Computed values

compound; system; theory; remark; Cl-Ga distance at the transition state (a bond that the reaction forms) [Å]; Si-F distance at the transition state (a bond that the reaction forms) [Å]; Si-Cl distance at the transition state (a bond that the reaction breaks) [Å]; lower bound on the transition state's imaginary frequency [cm-1]
fluorinated β-Ga2O3 (010) surface with an F coverage of 11.6 nm⁻²; ligand transfer F* + SiH2Cl2 → Cl* + SiH2FCl, which hands Cl to a top Ga atom (originally bonded to 3 F and 2 O), simulation cell with a 1.37 nm² cross-section parallel to the surface; r2SCAN+rVV10; the surface is metastable, as it has a lower form; 2.27; 1.72; 2.55; 59